[r2SCAN meta-GGA] O vacancy with added H and OH near the interface of amorphous SiO2 on amorphous InGaZnO4 (model 2), 5.7 angstroms inside the SiO₂ (amorphous) from interface 1 (remark: one site in one model; a lower structure may be missing; not checked against measurements): binding energy (positive if bound) relative to a free H atom and a free OH radical (charge 0 before and after) = 7.15 eV, binding energy (positive if bound) relative to a free H atom and a free OH radical (Fermi level at the VBM of amorphous InGaZnO4) = 5.59 eV, binding energy (positive if bound) relative to a free H atom and a free OH radical (Fermi level at mid-gap of amorphous InGaZnO4) = 7.10 eV, binding energy (positive if bound) relative to a free H atom and a free OH radical (Fermi level at the CBM of amorphous InGaZnO4) = 7.15 eV
[optB88-vdW//rev-vdW-DF2] bond scission of adsorbed CH₃C(C)C(CH₂)CH₂ that gives CH₃C(C)C(CH)CH₂* and H* on ruthenium (101̄5) (remark: not checked against measurements): reaction energy (each species adsorbed separately) = 0.42 eV
[HSE06-D3(BJ)//r²SCAN+rVV10] Cl-terminated Si₀.₅Ge₀.₅(100)-(2×1) surface with one Cl per dimer atom, etch step (*Si)SiCl3 + HCl(g) → *SiH + SiCl4(g) (HCl breaking the last Si-Si back bond; once the site has reacted with 2 Cl2), 1.22 nm² surface cell (remark: not checked against measurements; includes the strain of a crowded layer; one random arrangement of the alloy): adsorption energy before reaction (negative if bound) = -0.22 eV
[HSE06 + Boltzmann transport with a constant mean free path] B2 PdCu (Pm3̄m), r²SCAN geometry (remark: the same calculation in r2SCAN missed its lab check; the mean Hall coefficient's sign depends on the scattering that is assumed): ordinary weak-field Hall coefficient at 295 K (negative if electron-like) = -0.545 ×10⁻¹⁰ m³/C